Simulation summary

With r²SCAN, we obtain for InNi21B20 [Pm-3m] a reflectivity (450 nm) of 43 %, a reflectivity (550 nm) of 45 %, a reflectivity (633 nm) of 48 % and a reflectivity (650 nm) of 50 %.